DFT results

PBE0-D3(BJ)//ωB97X-D3(BJ) predicts that the gas-phase dissociation NiClBr → NiCl + Br (remark: not checked against measurements) has a bond dissociation energy (BDE) at 0 K of 3.37 eV.

ωB97M-V//ωB97X-D3(BJ) gives the gas-phase dissociation AsH2Cl → AsH2 + Cl (remark: not checked against measurements) a bond dissociation energy (BDE) at 0 K of 3.13 eV.

CCSD(T)//ωB97X-D3(BJ) gives the gas-phase dissociation IrF2(NH2) → IrF(NH2) + F (remark: not checked against measurements; a ground state's spin is unsure) a bond dissociation energy (BDE) at 0 K of 3.74 eV.

r2SCAN-D4//ωB97X-D3(BJ) predicts that the gas-phase dissociation Ta(NEt)I3 → TaI3 + NEt (remark: not checked against measurements; a ground state's spin is unsure) has a bond dissociation energy (BDE) at 0 K of 6.17 eV.

B2GP-PLYP-D3(BJ)//ωB97X-D3(BJ) predicts that the gas-phase dissociation InMe2(NCO) → InMe2 + NCO (remark: not checked against measurements) has a bond dissociation energy (BDE) at 0 K of 4.30 eV.

B2GP-PLYP-D3(BJ)//ωB97X-D3(BJ) predicts that the gas-phase dissociation Rh(acac)(C2H4) → Rh(C2H4) + acac (acac: acetylacetonato) (remark: not checked against measurements) has a bond dissociation energy (BDE) at 0 K of 3.54 eV.

ωB97M-V//ωB97X-D3(BJ) gives the gas-phase dissociation Ru(allyl)(CO)3 → Ru(CO)3 + allyl (remark: not checked against measurements) a bond dissociation energy (BDE) at 0 K of 2.69 eV.

PBE0-D3(BJ)//ωB97X-D3(BJ) predicts that the gas-phase dissociation CuCp(NMe3) → Cu(NMe3) + Cp (remark: not checked against measurements) has a bond dissociation energy (BDE) at 0 K of 3.12 eV.